Calculated properties

According to r2SCAN meta-GGA, O substituting for B (site 1 of 3) in YB4 (P4/mbm) (1 in 32) has a density of electronic states g(E) within roughly 0.4 eV on either side of the Fermi level of 0.143 states/eV per atom. At the vdW-DF3-opt2 level, a neutral Te vacancy (site 3 of 3) in Hf₂S₅Te₃Zr₂ (P1, triclinic) (calculated in a cell of 24 atoms) shows a density of electronic states g(E) within roughly 0.4 eV on either side of the Fermi level of 0.324 states/eV per atom. At the r2SCAN meta-GGA level, Y-site Hf in CoIn₈Y₂ (Cmmm, orthorhombic) (sublattice concentration 1/6) shows a density of electronic states g(E) within roughly 0.4 eV on either side of the Fermi level of 0.387 states/eV per atom. According to SG4, InNb₃ (Pm3̄n, cubic) has a density of electronic states g(E) within roughly 0.4 eV on either side of the Fermi level of 1.347 states/eV per atom. At the r²SCAN+SOC level, a neutral Au-on-Sr antisite in AuSbSr₂ (P4/mmm, tetragonal) (calculated in a cell of 32 atoms) shows a density of electronic states g(E) within roughly 0.4 eV on either side of the Fermi level of 0.294 states/eV per atom. At the MS1 level, Au substituting for Ni (site 1 of 3) in Ni7Sn (P-6m2) (1 in 21) shows a density of electronic states g(E) within roughly 0.4 eV on either side of the Fermi level of 0.675 states/eV per atom, an electron spin polarization in an energy window around EF of -42.99 %, a net spin magnetisation per cell of 12.17 Bohr magnetons and a highest spin magnetic moment among all atomic sites of 0.955 Bohr magnetons. At the optB86b-vdW level, In₄Rh₂Sc₃ (P6̄, hexagonal) shows a density of electronic states g(E) within roughly 0.4 eV on either side of the Fermi level of 0.568 states/eV per atom. At the vdW-DF3-opt1 level, a neutral Sn-on-Ir antisite (5-fold site) in CaIr₂Sn₂ (P4/nmm, tetragonal) (calculated in a cell of 30 atoms) shows a density of electronic states g(E) within roughly 0.4 eV on either side of the Fermi level of 0.415 states/eV per atom. According to r2SCAN meta-GGA, Au substituting for Pt (next to 8 Pt and 4 Sc) in ScPt5Pd2 (C2/m) (1 in 20) has a density of electronic states g(E) within roughly 0.4 eV on either side of the Fermi level of 0.884 states/eV per atom. At the HSE06 hybrid DFT level, LaCoAl (Pbcm) (remark: doubtful: it relaxed to a cell whose proportions differ from the given one's by over 8%) shows a density of electronic states g(E) within roughly 0.4 eV on either side of the Fermi level of 0.359 states/eV per atom. According to r2SCAN meta-GGA, Cu-site Al in Sr₂CuO₃ (distrontium cuprate) (Immm, orthorhombic) (sublattice concentration 1/5) (remark: doubtful: the average over energy may be far from the value at the Fermi level itself, and can even change the other way) has a density of electronic states g(E) within roughly 0.4 eV on either side of the Fermi level of 0.136 states/eV per atom. According to HSE06 hybrid DFT, Al-site Pb in AlFeSi (I4mm, tetragonal) (sublattice concentration 1/9) has a density of electronic states g(E) within roughly 0.4 eV on either side of the Fermi level of 0.112 states/eV per atom, an electron spin polarization in an energy window around EF of 95.60 %, a net spin magnetisation per cell of 10 Bohr magnetons and a highest spin magnetic moment among all atomic sites of 1.760 Bohr magnetons. According to r²SCAN+rVV10, a neutral Ni vacancy (site 2 of 4) in IrNi2CuAl4 (Pmm2) (32-atom cell) has a density of electronic states g(E) within roughly 0.4 eV on either side of the Fermi level of 0.304 states/eV per atom. According to r2SCAN meta-GGA, Sn-site Ge (site 2 of 2) in NbPd₁₂Sn₃ (P4/mmm, tetragonal) (sublattice concentration 1/6) has a density of electronic states g(E) within roughly 0.4 eV on either side of the Fermi level of 0.346 states/eV per atom. According to r2SCAN meta-GGA, GaMn₃Pt₁₂ (P4/mmm, tetragonal) has a density of electronic states g(E) within roughly 0.4 eV on either side of the Fermi level of 0.632 states/eV per atom, an electron spin polarization in an energy window around EF of 16.06 % and a highest spin magnetic moment among all atomic sites of 4.001 Bohr magnetons. At the OFR2 level, Sc at a substitutional site in bcc molybdenum (sublattice concentration 1/32) (remark: doubtful) shows a density of electronic states g(E) within roughly 0.4 eV on either side of the Fermi level of 0.594 states/eV per atom. According to vdW-DF, Al₄Co₃Ni₃Ta₂ (I4/mmm, tetragonal) (remark: doubtful: the average over energy may be far from the value at the Fermi level itself, and can even change the other way) has a density of electronic states g(E) within roughly 0.4 eV on either side of the Fermi level of 0.667 states/eV per atom. According to rev-vdW-DF2, BaW4O12 (Im-3m) has a density of electronic states g(E) within roughly 0.4 eV on either side of the Fermi level of 0.165 states/eV per atom. At the DFT (PBEsol) level, a neutral Ru-on-Ca antisite in Ca₆O₈Ru (I4/mmm, tetragonal) (calculated in a cell of 30 atoms) (remark: doubtful: the average over energy may be far from the value at the Fermi level itself, and can even change the other way) shows a density of electronic states g(E) within roughly 0.4 eV on either side of the Fermi level of 0.363 states/eV per atom and an electron spin polarization in an energy window around EF of -60.13 %. At the DFT (PBEsol) level, a neutral N vacancy (6-fold site) in Fe₂LiN₃Sr₂ (C2/c, monoclinic) (calculated in a cell of 32 atoms) shows a density of electronic states g(E) within roughly 0.4 eV on either side of the Fermi level of 0.463 states/eV per atom, an electron spin polarization in an energy window around EF of 3.31 %, a net spin magnetisation per cell of 0.508 Bohr magnetons and a highest spin magnetic moment among all atomic sites of 1.656 Bohr magnetons. At the HSE12 level, CGaMnV (P3̄m1, trigonal) shows a density of electronic states g(E) within roughly 0.4 eV on either side of the Fermi level of 0.295 states/eV per atom, an electron spin polarization in an energy window around EF of 24.02 % and a highest spin magnetic moment among all atomic sites of 3.141 Bohr magnetons. According to N12, Sc substituting for Zr in ZrTiPd2Cu2In2 (P-4m2) (1 in 4) has a density of electronic states g(E) within roughly 0.4 eV on either side of the Fermi level of 0.510 states/eV per atom. According to HSE12, As-site Ge in Ag₂AsS₄Zn (I4̄, tetragonal) (sublattice concentration 1/4) (remark: doubtful: the cells may differ in a second way, such as a distortion that only some of them made, so their differences needn't come from the stated change) has a density of electronic states g(E) within roughly 0.4 eV on either side of the Fermi level of 0.133 states/eV per atom. According to r²SCAN+SOC, Sn-site Pb in Au₂BaSn (P6₃/mmc, hexagonal) (sublattice concentration 1/8) has a density of electronic states g(E) within roughly 0.4 eV on either side of the Fermi level of 0.468 states/eV per atom.